Simulation summary

1. gas-phase protolysis Pt(MeCp)(CH3)3 + HCl → Pt(MeCp)(CH3)2Cl + CH4: transition-state theory with Eckart tunneling on ωB97M-V//ωB97X-D3(BJ) (remark: this method missed its lab check on rates) log10 of the rate constant in cm³ molecule⁻¹ s⁻¹ (100 °C, high-pressure limit) -29.7, log10 of the rate constant in cm³ molecule⁻¹ s⁻¹ (200 °C, high-pressure limit) -26.4, log10 of the rate constant in cm³ molecule⁻¹ s⁻¹ (300 °C, high-pressure limit) -24.2, log10 of the rate constant in cm³ molecule⁻¹ s⁻¹ (400 °C, high-pressure limit) -22.6